Calculated properties

r²SCAN run on Sr2RuO2S2 [Imm2, no. 44] finished: longest distance from S to its first shell of neighbours = 3.354 Å
PET-OMAD-S+D3(BJ) (machine-learned potential) run on In2AlGaO6 [R3, no. 146], ε_biax = -1.2% in the (0001) plane finished: volume = 10.6 Å³/atom
PBE+U run on Na2Li3CrF8 [R-3m] finished: lattice constant a = 6.182 Å, lattice constant c = 15.72 Å
GGA-PBE run on GaVCSn [P3m1, no. 156] finished: volume = 17.6 Å³/atom
DFT-LDA run on NaCrSe2 [R-3m, no. 166] (remark: doubtful: it includes the strain energy of another functional's geometry) finished: energy of formation = -0.66 eV/atom
GGA-PBEsol run on B2 AuZn, ε_biax = +1% in the (001) plane (remark: without LO-TO splitting) finished: top optical phonon = 146 cm-1
PBEsol+SOC run on bcc Sr, ε_biax = +1.6% in the (001) plane finished: density of states within about 0.2 eV of the Fermi level = 1.163 states/eV per atom
BLYP run on Mo7CrN8 [P3m1, no. 156] finished: energy of formation = -0.58 eV/atom